{"compound": "InGaZnO₄ (amorphous, low density, 4.75 g/cm³)", "system": "Ga atom (bonded to 4 O at 1.80 to 1.89 Å) (the higher in coupling of 2 such), defect-free quenched configuration #8", "method": "r2SCAN", "remark": "such values missed their lab check; a learned potential made the glass", "⁷¹Ga C_Q [MHz]": 20.9, "quadrupolar asymmetry parameter ηQ": 0.55}